Simulation summary

compound	space group	case	method	remark	result
a-InGaZnO4 (low density, 5.53 g/cc)	-	In atom (with a share of the trapped electrons; neighbours O at 2.11, 2.13 and 2.41 Å; nearest metal Zn at 2.61 Å; 4.38 Å from the defect) at interstitial H (charge -1; as a hydroxyl; nearest metals Zn at 2.5 Å, Zn at 2.5 Å, Zn at 2.7 Å, Zn at 3.2 Å and Zn at 3.6 Å)	LAK ΔSCF on r2SCAN geometries	not checked against measurements; a learned potential made the glass; it may ionize in a larger cell; metals trap two of the electrons, and in HSE06 such forms are almost never as stable as charge +1; includes a lasting rearrangement of the glass; without the cell's charged background, about 0.2 eV higher per unit of positive charge	In 3d XPS binding energy shift vs. the mean over In atoms in the defect-free film -0.80 eV
bare Ir(111)	-	N atom (in C4H10NSi; bonded to 2 C and Si) of reacted SiH3(NEt2) (split into C4H10NSi (on Ir) and 3 × H (on Ir)), coverage 0.98 per nm²	PBEsol ΔSCF on r2SCAN+rVV10 geometries	its lab check passed, but had no case like this; other products may be lower	N 1s core-level binding energy relative to E_F (calibrated against one experimental peak) 398.32 eV
organosilicate glass (SiCOH) with two methyl groups to three Si (modelled as Si27C18O45H54)	-	reaction Si-CH3 + CH3OH → Si-OCH3 + CH4 of one molecule with one Si-CH3 bond, at one 1.83 Å bond picked as typical, with the attacked Si bonded to 3 O and 1 C, and the leaving C to 3 H and 1 Si at angles of 109°, 111° and 112° to the bond, in the product	r2SCAN+rVV10	the glass is a bond-switching model	atoms-in-molecules (AIM) charge on the Si undergoing attack 3.26 e; partial charge (Bader) on the molecule's O -1.39 e
zinc-blende boron monophosphide	F-43m, cubic	Al interstitial defect, charge state +3, free-carrier scattering neglected, defect concentration 1 × 10²⁰ cm⁻³	r2SCAN + T-matrix and Boltzmann transport	this method missed its lab check on dopants that give free carriers	average inverse relaxation time for phonon-defect scattering at 1.5 THz (force-constant change ΔK only) 0.017 ns⁻¹; average inverse relaxation time for phonon-defect scattering at 2 THz (force-constant change ΔK only) 0.054 ns⁻¹; average inverse relaxation time for phonon-defect scattering at 3 THz (force-constant change ΔK only) 0.29 ns⁻¹; average inverse relaxation time for phonon-defect scattering at 4 THz (force-constant change ΔK only) 1.1 ns⁻¹; average inverse relaxation time for phonon-defect scattering at 6 THz (force-constant change ΔK only) 8.9 ns⁻¹; average inverse relaxation time for phonon-defect scattering at 8 THz (force-constant change ΔK only) 59 ns⁻¹